Computed values

* bare Mo(110), reaction MoCl5 → MoCl4* + Cl* at a full inhibitor layer of trichloro(propyl)silane (bound by Si(nPr)Cl3 → SiC3H7* + 3 Cl*; 2.0 per nm²), less one molecule per cell,, 1.54 nm² cell, gas at 10 Pa: transition-state theory on r2SCAN+rVV10 (remark: not checked against measurements; an unconfirmed saddle; the inhibitors move aside, over an unknown barrier; the product can fall back, so it assumes a further step that takes 1 s; the reference layer relaxed to a lower form; with estimated vibrations) log10 of the site-normalized net reaction rate in s⁻¹ at 250 °C, with competing channels neglected 2.7, log10 of the site-normalized net reaction rate in s⁻¹ at 400 °C, with competing channels neglected 2.1, log10 of the site-normalized net reaction rate in s⁻¹ at 550 °C, with competing channels neglected 1.7
* amorphous Si3N4 with surface densities of 4.3 NH2 and 4.3 NH per nm², reaction N-H* + MoO2Cl2 → N-MoO2Cl* + HCl at a full inhibitor layer of phenol (bound by phenol → C6H5O* + H*; 1.7 per nm²), 10 Pa gas pressure, 1.16 nm² cell: transition-state theory on rev-vdW-DF2//r2SCAN+rVV10 (remark: not checked against measurements; its edge-sharing tetrahedra may be unusually reactive; one patch of a glass that a learned potential made; the slab has a lower form; with estimated vibrations) log10 of the site-normalized net reaction rate in s⁻¹ at 250 °C, with competing channels neglected -0.1, log10 of the site-normalized net reaction rate in s⁻¹ at 400 °C, with competing channels neglected -0.2, log10 of the site-normalized net reaction rate in s⁻¹ at 550 °C, with competing channels neglected -0.2
* clean TiN(100) surface, reaction [C4H12NSi]* + Hf(NMe2)4 → NMe2* + [C4H12NSi]Hf(NMe2)3* (Hf(NMe2)4 = tetrakis(dimethylamido)hafnium) at a full inhibitor layer of bis(dimethylamino)dimethylsilane (bound by SiMe2(NMe2)2 → SiC4H12N* + C2H6N*; 1.1 per nm²), less one molecule per cell,, 10 Pa gas pressure, 1.78 nm² cell: transition-state theory on r2SCAN+rVV10 (remark: not checked against measurements; from a constrained structure, not a true saddle; its electronic state is in doubt; the final products' energy is unknown; with estimated vibrations) log10 of the site-normalized net reaction rate in s⁻¹ at 150 °C, with competing channels neglected -48.0, log10 of the site-normalized net reaction rate in s⁻¹ at 250 °C, with competing channels neglected -36.4, log10 of the site-normalized net reaction rate in s⁻¹ at 350 °C, with competing channels neglected -28.4
* amorphous HfO2 surface with an OH density of 6.7 nm⁻², reaction O-H* + MoCl5 → O-MoCl4* + HCl at a full inhibitor layer of ethanol (bound by EtOH + OH* → C2H5O* + H2O; 5.9 per nm²), less one molecule per cell,, 10 Pa gas pressure, 1.19 nm² cell: transition-state theory on rev-vdW-DF2//r2SCAN+rVV10 (remark: not checked against measurements; from a constrained structure, not a true saddle; its electronic state is in doubt; one patch of a glass that a learned potential made; the separated products may be too high; with estimated vibrations) log10 of the site-normalized net reaction rate in s⁻¹ at 250 °C, with competing channels neglected -2.1, log10 of the site-normalized net reaction rate in s⁻¹ at 400 °C, with competing channels neglected -1.6, log10 of the site-normalized net reaction rate in s⁻¹ at 550 °C, with competing channels neglected -1.6
* bare Ru(0001), reaction [C6H13S]* + HfCl4 → Cl* + [C6H13S]HfCl3 at a full inhibitor layer of hexanethiol (bound by HexSH → C6H13S* + ½ H2; 5.7 per nm²), 1.57 nm² cell, gas at 10 Pa: transition-state theory on rev-vdW-DF2//r2SCAN+rVV10 (remark: not checked against measurements; from a constrained structure, not a true saddle; the separated products may be too high; the top may be a constrained point on the way into the layer; with estimated vibrations) log10 of the site-normalized net reaction rate in s⁻¹ at 150 °C, with competing channels neglected -34.5, log10 of the site-normalized net reaction rate in s⁻¹ at 250 °C, with competing channels neglected -28.0, log10 of the site-normalized net reaction rate in s⁻¹ at 350 °C, with competing channels neglected -23.6
* amorphous SiO2 with 4.1 OH per nm², reaction O-H* + WF6 → O-WF5* + HF at a full inhibitor layer of acetic acid (bound by AcOH + OH* → C2H3O2* + H2O; 3.4 per nm²), less one molecule per cell,, 1.45 nm² cell, gas at 10 Pa: transition-state theory on r2SCAN+rVV10 (remark: not checked against measurements; one patch of a glass that a learned potential made; the slab has a lower form; with estimated vibrations) log10 of the site-normalized net reaction rate in s⁻¹ at 250 °C, with competing channels neglected -3.7, log10 of the site-normalized net reaction rate in s⁻¹ at 400 °C, with competing channels neglected -2.8, log10 of the site-normalized net reaction rate in s⁻¹ at 550 °C, with competing channels neglected -2.2
* amorphous Al2O3 surface with an OH density of 7.2 nm⁻², reaction [C2H5S2]* + MoO2Cl2 → Cl* + [C2H5S2]MoO2Cl at a full inhibitor layer of 1,2-ethanedithiol (bound by ethanedithiol + OH* → C2H5S2* + H2O; 2.7 per nm²), 10 Pa gas pressure, 1.11 nm² cell: transition-state theory on HSE06-D3(BJ)//r2SCAN+rVV10 (remark: not checked against measurements; an unconfirmed saddle; in the adsorbed product the ligand only bridges to the surface; one patch of a glass that a learned potential made; the separated products may be too high; the slab has a lower form; with estimated vibrations) log10 of the site-normalized net reaction rate in s⁻¹ at 250 °C, with competing channels neglected 4.2, log10 of the site-normalized net reaction rate in s⁻¹ at 400 °C, with competing channels neglected 3.5, log10 of the site-normalized net reaction rate in s⁻¹ at 550 °C, with competing channels neglected 2.7
* H-passivated Si(100)-2×1 with each dimer atom bonded to one H, reaction Si-H* + Si3H8 → Si-SiH(SiH3)2* + H2, 10 Pa gas pressure, 1.18 nm² cell: transition-state theory on optB88-vdW//r2SCAN+rVV10 (remark: r2SCAN+rVV10 missed its lab check on sticking probabilities; with estimated vibrations) log10 of the site-normalized net reaction rate in s⁻¹ at 150 °C, with competing channels neglected -20.2, log10 of the site-normalized net reaction rate in s⁻¹ at 250 °C, with competing channels neglected -16.3, log10 of the site-normalized net reaction rate in s⁻¹ at 350 °C, with competing channels neglected -13.7, log10 of the site-normalized net reaction rate in s⁻¹ at 450 °C, with competing channels neglected -11.7
* pristine W(110), reaction [C6H5N]H* + HfCp2Me2 → [C6H5N]Hf(C5H5)2Me* + CH4 (HfCp2Me2 = bis(cyclopentadienyl)dimethylhafnium) at a full inhibitor layer of aniline (bound by aniline → C6H6N* + ½ H2; 2.0 per nm²), 10 Pa gas pressure, 1.48 nm² cell: transition-state theory on optB88-vdW//r2SCAN+rVV10 (remark: not checked against measurements; with estimated vibrations) log10 of the site-normalized net reaction rate in s⁻¹ at 150 °C, with competing channels neglected -0.4, log10 of the site-normalized net reaction rate in s⁻¹ at 250 °C, with competing channels neglected -1.1, log10 of the site-normalized net reaction rate in s⁻¹ at 350 °C, with competing channels neglected -1.5
* amorphous MoO3 with 4.1 × 10¹⁴ OH/cm² (model of Mo native oxide), reaction O-H* + Ru(EtCp)(NC4H4) → O-Ru(EtCp)* + pyrrole (Ru(EtCp)(NC4H4) = (ethylcyclopentadienyl)(pyrrolyl)ruthenium), 10 Pa gas pressure, 1.46 nm² cell: transition-state theory on rev-vdW-DF2//r2SCAN+rVV10 (remark: this method missed its lab check on sticking probabilities; an upper limit; from a constrained structure, not a true saddle; one patch of a glass that a learned potential made; with estimated vibrations) log10 of the site-normalized net reaction rate in s⁻¹ at 150 °C, with competing channels neglected 4.2, log10 of the site-normalized net reaction rate in s⁻¹ at 250 °C, with competing channels neglected 4.1, log10 of the site-normalized net reaction rate in s⁻¹ at 350 °C, with competing channels neglected 3.7, log10 of the site-normalized net reaction rate in s⁻¹ at 450 °C, with competing channels neglected 3.1
* amorphous TiO2 surface with an OH density of 4.1 nm⁻², reaction MoCl5 → MoCl4* + Cl* at a full inhibitor layer of butanethiol (bound by BuSH + OH* → C4H9S* + H2O; 2.7 per nm²), 10 Pa gas pressure, 1.46 nm² cell: transition-state theory on HSE06-D3(BJ)//r2SCAN+rVV10 (remark: not checked against measurements; from a constrained structure, not a true saddle; one patch of a glass that a learned potential made; the product can fall back, so it assumes a further step that takes 1 s; with estimated vibrations) log10 of the site-normalized net reaction rate in s⁻¹ at 250 °C, with competing channels neglected -6.0, log10 of the site-normalized net reaction rate in s⁻¹ at 400 °C, with competing channels neglected -6.0, log10 of the site-normalized net reaction rate in s⁻¹ at 550 °C, with competing channels neglected -7.4
* hydroxylated m-ZrO2(-111), bridging OH coverage 4.5 nm⁻², reaction C4H9O2* + H* → C4H10O2 at a full inhibitor layer of butanal (bound by butanal + H* → C4H9O*; 3.0 per nm²), in-plane cell area 1.33 nm²: transition-state theory on rev-vdW-DF2//r2SCAN+rVV10 (remark: r2SCAN+rVV10 missed its lab check on layers' densities and losses; the reference surface relaxed to a lower form) log10 of the site-normalized net reaction rate in s⁻¹ at 150 °C, with competing channels neglected -7.1, log10 of the site-normalized net reaction rate in s⁻¹ at 250 °C, with competing channels neglected -2.1, log10 of the site-normalized net reaction rate in s⁻¹ at 350 °C, with competing channels neglected 1.2, log10 of the site-normalized net reaction rate in s⁻¹ at 450 °C, with competing channels neglected 3.6
* pristine Cu(111), reaction Ru(tmm)(CO)3 → Ru(CO)3* + tmm* (Ru(tmm)(CO)3 = tricarbonyl(trimethylenemethane)ruthenium) at a full inhibitor layer of benzenethiol (bound by PhSH → C6H5S* + ½ H2; 5.4 per nm²), less one molecule per cell,, 10 Pa gas pressure, 1.48 nm² cell: transition-state theory on rev-vdW-DF2//r2SCAN+rVV10 (remark: not checked against measurements; a lower path may exist; from a constrained structure, not a true saddle; includes a rearrangement of the surface; the final products' energy is unknown; the inhibitors move aside, over an unknown barrier; the top may be a constrained point on the way into the layer; with estimated vibrations) log10 of the site-normalized net reaction rate in s⁻¹ at 150 °C, with competing channels neglected -48.8, log10 of the site-normalized net reaction rate in s⁻¹ at 250 °C, with competing channels neglected -39.6, log10 of the site-normalized net reaction rate in s⁻¹ at 350 °C, with competing channels neglected -33.3
* Co(0001), with a full layer of H in fcc hollows, reaction H2 → H* + H*, 0.84 nm² cell, gas at 10 Pa: transition-state theory on rev-vdW-DF2//r2SCAN+rVV10 (remark: r2SCAN+rVV10 missed its lab check on barriers; assumes that the H is carried off) log10 of the site-normalized net reaction rate in s⁻¹ at 150 °C, with competing channels neglected -13.6, log10 of the site-normalized net reaction rate in s⁻¹ at 250 °C, with competing channels neglected -10.5, log10 of the site-normalized net reaction rate in s⁻¹ at 350 °C, with competing channels neglected -8.4, log10 of the site-normalized net reaction rate in s⁻¹ at 450 °C, with competing channels neglected -6.9
* Cu2O(100) model of the Cu native oxide, with 5.6 bridging OH sites per nm², reaction Ru(EtCp)2 → C14H17Ru* + H* (by C-H scission, and then H2O leaves to the gas; Ru(EtCp)2 = bis(ethylcyclopentadienyl)ruthenium) at a full inhibitor layer of bis(dimethylamino)dimethylsilane (bound by SiMe2(NMe2)2 + H* → SiC4H12N* + C2H7N; 1.4 per nm²), less one molecule per cell,, 10 Pa gas pressure, 1.43 nm² cell: transition-state theory on r2SCAN+rVV10 (remark: not checked against measurements; with estimated vibrations) log10 of the site-normalized net reaction rate in s⁻¹ at 150 °C, with competing channels neglected -3.8, log10 of the site-normalized net reaction rate in s⁻¹ at 250 °C, with competing channels neglected -3.0, log10 of the site-normalized net reaction rate in s⁻¹ at 350 °C, with competing channels neglected -2.6
* AlN(0001), with NH2 on three in four of the top Al atoms and NH3 on the rest, reaction Mo(C6H6)2 → Mo(C6H6)* + C6H6, 1.00 nm² cell, gas at 10 Pa: transition-state theory on HSE06-D3(BJ)//r2SCAN+rVV10 (remark: r2SCAN+rVV10 missed its lab check on sticking probabilities; a lower path may exist; a structure isn't fully relaxed; an upper limit; from a constrained structure, not a true saddle; its electronic state is in doubt; the polar slab has an unscreened field; with estimated vibrations) log10 of the site-normalized net reaction rate in s⁻¹ at 150 °C, with competing channels neglected -22.2, log10 of the site-normalized net reaction rate in s⁻¹ at 250 °C, with competing channels neglected -18.0, log10 of the site-normalized net reaction rate in s⁻¹ at 350 °C, with competing channels neglected -15.2, log10 of the site-normalized net reaction rate in s⁻¹ at 450 °C, with competing channels neglected -13.1
* amorphous Ta2O5 surface with an OH density of 4.7 nm⁻², reaction O-H* + HfCl4 → O-HfCl3* + HCl, 10 Pa gas pressure, 1.27 nm² cell: transition-state theory on rev-vdW-DF2//r2SCAN+rVV10 (remark: this method missed its lab check on sticking probabilities; a lower path may exist; one patch of a glass that a learned potential made; other bonds change too; the slab has a lower form; with estimated vibrations) log10 of the site-normalized net reaction rate in s⁻¹ at 150 °C, with competing channels neglected 4.2, log10 of the site-normalized net reaction rate in s⁻¹ at 250 °C, with competing channels neglected 4.1, log10 of the site-normalized net reaction rate in s⁻¹ at 350 °C, with competing channels neglected 4.1, log10 of the site-normalized net reaction rate in s⁻¹ at 450 °C, with competing channels neglected 4.0